According to PBEsol (partly with r2SCAN force constants) + T-matrix and Boltzmann transport, Ta on Si's site in β-Si3N4 (P63/m) (charge +1, no free-carrier scattering, averaged over directions) (remark: the same calculation in r2SCAN missed its lab check on dopants that give free carriers; the defect's scattering is probably a little low; this method makes the pure crystal's conductivity far too high; a defect's relative effect may be much too large) has a threshold defect concentration (lowering the lattice thermal conductivity at 300 K by 10%) of 1.8e+18 cm⁻³ and a threshold defect concentration (lowering the lattice thermal conductivity at 300 K by 50%) of 3.3e+19 cm⁻³.
According to RPBE-D3(0) on r2SCAN+rVV10 geometries, one selenium atom on free-standing single-layer hexagonal BN containing a single nitrogen vacancy (the relaxed defect's two sides differ, and one is called the upper) (remark: r2SCAN+rVV10 missed the one such barrier measured; only between two bound sites, not for getting free; leaving the opening costs more; partly strain, at r2SCAN+rVV10's lattice constant) has a barrier to pass through the sheet from where it lands (from above) of 3.58 eV and a barrier to pass through the sheet from where it lands (from below) of 3.58 eV.